r2SCAN ΔSCF on r2SCAN+rVV10 geometries gives an N atom (bonded to 2 C and Zr, and to Si of the surface) of intact adsorbed Zr(NMe2)4 on amorphous Si3N4 bearing 4.3 NH2 groups and 4.3 NH groups per square nanometer (coverage 0.86 × 10¹⁴ cm⁻²) (remark: not checked against measurements; one small patch, and a learned potential made the glass; the surface is metastable, as it has a lower form; partly dissociated, with a bond stretched by over 18%; a bond of the surface opens) a binding-energy shift of the N 1s photoelectron peak relative to the N site bonded to 2 C and Zr in the gas-phase TDMAZ precursor of 0.61 eV, an initial-state N 1s binding-energy shift vs. N bound to 2 C and Zr in Zr(NMe2)4(g) of 1.46 eV and a final-state (screening) part of the N 1s shift (relative to N bonded to 2 C and Zr in gaseous Zr(NMe2)4) of -0.85 eV.

r2SCAN ΔSCF on r2SCAN+rVV10 geometries predicts that an N atom (in a molecule with no bond to the surface; bonded to C and N; accepting an H bond from O) of intact adsorbed 1,2,4-triazole on α-cristobalite SiO2(101) with 4.9 single silanols per nm² (coverage 0.61 per nm²) (remark: not checked against measurements) has a core-level N 1s binding-energy shift (relative to N bonded to C and N in gaseous triazole) of 0.36 eV, an initial-state part of the N 1s shift (relative to N bonded to C and N in gaseous triazole) of 1.25 eV and a final-state (screening) part of the N 1s shift (relative to N bonded to C and N in gaseous triazole) of -0.89 eV.